{"compound": "the reaction AlCpCl* → Al(Cp)* + Cl* on Al/Ni-terminated NiAl(110)", "method": "harmonic transition-state theory on r2SCAN+rVV10//rev-vdW-DF2", "remark": "the same calculation in rev-vdW-DF2 missed its lab check on barriers", "log10 of the forward rate constant in s⁻¹ (200 °C)": 11.3, "log10 of the forward rate constant in s⁻¹ (300 °C)": 11.5, "log10 of the forward rate constant in s⁻¹ (400 °C)": 11.6, "log10 of the backward rate constant in s⁻¹ (300 °C, per site at unit coverages)": 10.6}
{"compound": "the reaction MoOCl4* → MoCl4* + O* on Mo(110) precovered with 10.7 Si per nm²", "system": "1.12 nm² cell", "method": "harmonic transition-state theory on optB88-vdW//rev-vdW-DF2", "remark": "the same calculation in rev-vdW-DF2 missed its lab check on clean surfaces' barriers; the surface itself rearranges; an adsorbed state may be short-lived; it may split as it lands; a ligand has nearly left the adsorbed molecule; may be too fast, as any rise to the separated fragments isn't counted", "log10 of the forward rate constant in s⁻¹ (200 °C)": 6.9, "log10 of the forward rate constant in s⁻¹ (300 °C)": 7.9, "log10 of the forward rate constant in s⁻¹ (400 °C)": 8.5}
{"compound": "the reaction NH3* + Cl* → NH2* + HCl* on Mo/N-terminated β-Mo2N(001)", "method": "harmonic transition-state theory on optB88-vdW//rev-vdW-DF2", "remark": "the same calculation in rev-vdW-DF2 missed its lab check on barriers; the program warned about an electronic state", "log10 of the forward rate constant in s⁻¹ (200 °C, per site at unit coverages)": -5.4, "log10 of the forward rate constant in s⁻¹ (300 °C, per site at unit coverages)": -2.4, "log10 of the forward rate constant in s⁻¹ (400 °C, per site at unit coverages)": -0.3}
{"compound": "reaction Ru(dmbd)(CO)3* → Ru(dmbd)(CO)2* + CO* on Ru(0001) precovered with 7.5 H per nm²", "system": "1.59 nm² cell, dmbd: 2,3-dimethylbutadiene", "method": "harmonic transition-state theory on r2SCAN+rVV10//rev-vdW-DF2", "remark": "the same calculation in rev-vdW-DF2 missed its lab check on clean surfaces' barriers; a ligand is bound by another atom than usual; may be too fast, as any rise to the separated fragments isn't counted", "log10 of the forward rate constant in s⁻¹ (200 °C)": 10.5, "log10 of the forward rate constant in s⁻¹ (300 °C)": 11.1, "log10 of the forward rate constant in s⁻¹ (400 °C)": 11.5}
{"compound": "the reaction Al(CH3)2Br* → Al(CH3)2* + Br* on Al-terminated Al3Ti(110)", "method": "harmonic transition-state theory on RPBE//rev-vdW-DF2", "remark": "an adsorbate has partly split; only an estimate, as no saddle converged", "log10 of the forward rate constant in s⁻¹ (200 °C)": 13.0, "log10 of the forward rate constant in s⁻¹ (300 °C)": 13.1, "log10 of the forward rate constant in s⁻¹ (400 °C)": 13.1}
{"compound": "AlClI2(a) → AlClI(a) + I(a) on the Al-terminated (001) face of θ-CuAl2", "method": "harmonic transition-state theory on RPBE//rev-vdW-DF2", "log10 of the forward rate constant in s⁻¹ (200 °C)": 10.7, "log10 of the forward rate constant in s⁻¹ (300 °C)": 11.0, "log10 of the forward rate constant in s⁻¹ (400 °C)": 11.3, "log10 of the backward rate constant in s⁻¹ (300 °C, per site at unit coverages)": 11.3, "log10 of the reaction probability per collision from the gas (300 °C)": 0.0}
{"compound": "splitting of BH2OC(CH3)(CHC(CH3)(O))* on Rh(111) into co-product adsorbates acetylacetonate (acac*) and BH2*", "system": "acac: acetylacetonate", "method": "harmonic transition-state theory on rev-vdW-DF2", "remark": "this method missed its lab check on barriers", "log10 of the forward rate constant in s⁻¹ (200 °C)": 6.8, "log10 of the forward rate constant in s⁻¹ (300 °C)": 7.9, "log10 of the forward rate constant in s⁻¹ (400 °C)": 8.6, "log10 of the backward rate constant in s⁻¹ (300 °C, per site at unit coverages)": 8.3, "log10 of the reaction probability per collision from the gas (300 °C)": 0.0}
{"compound": "the reaction CH2CH(CH)O* → CHCH(CH)O* + H* on Ir(211)", "method": "harmonic transition-state theory on r2SCAN+rVV10//rev-vdW-DF2", "remark": "the same calculation in rev-vdW-DF2 missed its lab check on barriers", "log10 of the forward rate constant in s⁻¹ (200 °C)": 9.5, "log10 of the forward rate constant in s⁻¹ (300 °C)": 10.2, "log10 of the forward rate constant in s⁻¹ (400 °C)": 10.7, "log10 of the backward rate constant in s⁻¹ (300 °C, per site at unit coverages)": 4.8}
{"compound": "AlClI3(ads) → AlI3(ads) + Cl(ads) on IrAl(110) with mixed Al/Ir termination", "method": "harmonic transition-state theory on RPBE//rev-vdW-DF2", "remark": "a bond is so stretched that an adsorbate may be little more than its pieces; the path may rise further; the barrier may be far too high, as the path may not begin at the reactant's lowest pose; only an estimate, as no saddle converged", "log10 of the forward rate constant in s⁻¹ (200 °C)": -1.3, "log10 of the forward rate constant in s⁻¹ (300 °C)": 1.0, "log10 of the forward rate constant in s⁻¹ (400 °C)": 2.7}
{"compound": "reaction TaNBr* → TaN* + Br* on N-terminated ε-TaN(10-11)", "method": "harmonic transition-state theory on rev-vdW-DF2", "remark": "this method missed its lab check on barriers", "log10 of the forward rate constant in s⁻¹ (200 °C)": 8.3, "log10 of the forward rate constant in s⁻¹ (300 °C)": 9.0, "log10 of the forward rate constant in s⁻¹ (400 °C)": 9.5, "log10 of the backward rate constant in s⁻¹ (300 °C, per site at unit coverages)": 9.6}
{"compound": "surface reaction OH(ads) → H(ads) + O(ads) on Si-terminated CoSi2(111)", "method": "harmonic transition-state theory on r2SCAN+rVV10//rev-vdW-DF2", "remark": "the same calculation in rev-vdW-DF2 missed its lab check on barriers", "log10 of the forward rate constant in s⁻¹ (200 °C)": 2.5, "log10 of the forward rate constant in s⁻¹ (300 °C)": 4.2, "log10 of the forward rate constant in s⁻¹ (400 °C)": 5.3, "log10 of the backward rate constant in s⁻¹ (300 °C, per site at unit coverages)": 6.1}
{"compound": "reaction SiI* → I* + Si* on Si-terminated ZrSi2(021) (axes c < a < b)", "method": "harmonic transition-state theory on r2SCAN+rVV10//rev-vdW-DF2", "remark": "the same calculation in rev-vdW-DF2 missed its lab check on barriers", "log10 of the forward rate constant in s⁻¹ (200 °C)": 7.1, "log10 of the forward rate constant in s⁻¹ (300 °C)": 8.1, "log10 of the forward rate constant in s⁻¹ (400 °C)": 8.7, "log10 of the backward rate constant in s⁻¹ (300 °C, per site at unit coverages)": 2.8}